Simulation summary

| crystal | space group | case | functional | remark | k_stretch(Bi–In) for the 4 nearest In atoms [eV/Å²] |
|---|---|---|---|---|---|
| zinc-blende InAs | F-43m | Bi on As's site, neutral | r2SCAN | the host's gap nearly or wholly closes in this functional | 5.5 |